At the DFT (PBEsol) level, CuGeP2 (space group I-42d, #122) shows a bulk modulus of 94 GPa.
At the DFT (r2SCAN) level, sodium platinum selenide (Na2PtSe2) (space group Cmc21, #36) shows a bulk modulus of 38 GPa.